Computed values

Calculations on Mn replacing Ga adjacent to Ge replacing Ga in wurtzite GaN (P6$_3$mc, #186) (0 charge state, S = 5/2, symmetry close to C1) with HSE06 yield a N↑ − N↓ summed over all Ga atoms of 0.10 electrons, a N↑ − N↓ summed over all Ge atoms of 0.01 electrons, a N↑ − N↓ summed over all Mn atoms of 4.57 electrons and a N↑ − N↓ summed over all N atoms of 0.32 electrons.